First-principles data

harmonic transition-state theory on optB88-vdW//rev-vdW-DF2 run on H-transfer step from adsorbed CCH2CHCCCHCHC to the Ir(100) surface, CCH2CHCCCHCHC* → CCHCHCCCHCHC* + H* (remark: the same calculation in rev-vdW-DF2 missed its lab check on barriers) finished: log10 kf(200 °C) in s⁻¹ = 5.3, log10 kf(300 °C) in s⁻¹ = 6.7, log10 kf(400 °C) in s⁻¹ = 7.7, log₁₀(k_−1/s⁻¹), reverse step, per site with θ = 1 for each reacting adsorbate, T = 300 °C = 4.4
harmonic transition-state theory on rev-vdW-DF2 run on CHCHO(ads) → HCO(ads) + CH(ads) on Rh(100) (remark: this method missed its lab check on barriers) finished: log10 kf(200 °C) in s⁻¹ = 2.2, log10 kf(300 °C) in s⁻¹ = 4.2, log10 kf(400 °C) in s⁻¹ = 5.6, log₁₀(k_−1/s⁻¹), reverse step, per site with θ = 1 for each reacting adsorbate, T = 300 °C = -2.7